DFT results

Compound & Symmetry & Case & Method & Remark & Result \\
\hline
monoclinic hafnium dioxide & - & Re substituting for Hf (ReHf), spin state with total moment 2 μB for defect charge -1 and 3 μB for defect charge -2 & DD-r²SCAN & a lower electronic state was found; one charge is never the lowest (negative U); the spin is unsure; one vibration describes it poorly; the host also self-traps holes; such values missed their lab check & free-to-bound emission linewidth at 0 K (hole capture in charge state -2) 0.42 eV \\
α-quartz SiO2 & P3221 & Hf on Si's site next to a vacancy of O, net spin 1 μB at charge +1 and 0 μB at charge 0 & DD-r²SCAN & one charge is never the lowest (negative U); such values missed their lab check & spectral width of the emission at T = 0 K (e⁻ capture, initial q = +1) 0.71 eV; free-to-bound emission linewidth at 0 K (hole capture in charge state 0) 0.69 eV \\